Calculated properties

With HSE06 ΔSCF on r²SCAN+rVV10 geometries, we obtain for a surface O atom (bonded to Hf, and to Hf of the adsorbate; level with the adsorbate-free surface's top heavy atom) beside the adsorbed product of the step O-H* + O-Hf(OtBu)3* → (O)2Hf(OtBu)2* + tBuOH (earlier: Hf(OtBu)4 binds at O-H and loses OtBu as tBuOH) on hydroxyl-covered monoclinic HfO2(-111) with OH densities of 2.3 nm⁻² (terminal) and 2.3 nm⁻² (bridging) (adsorbed at a surface density of 0.76 × 10¹⁴ per cm²) (remark: its lab check passed, but had no case like this; the product may have lower forms) a binding energy Eb of the oxygen 1s level with respect to the vacuum level of the surface without adsorbates (calibrated to one measured line) of 534.46 eV and a binding energy offset of the oxygen 1s photoemission peak from the substrate's own peak of -0.73 eV.